## H2O2 on the bare aluminum (111) surface, coverage 0.91 per nm², reacted: split into OH2 (on Al) and O (on Al), 1 O-O and 1 O-H bonds opened and 1 O-H bond formed
r2SCAN+rVV10 results
ΔΦ: -0.74 eV

## CpZr(NMe₂)₃ on bare Ti(0001), coverage 0.84 per nm², intact
r2SCAN+rVV10 results
remark: partly dissociated, with a bond stretched by over 18%; may include a change of the slab's magnetic state; the slab's magnetism is unchecked; the slab's magnetism is probably much exaggerated; at best metastable, as a reacted form is lower in r2SCAN+rVV10
ΔΦ: -1.48 eV
magnitude of the net Hirshfeld spin moment on the adsorbate: 0.66 μB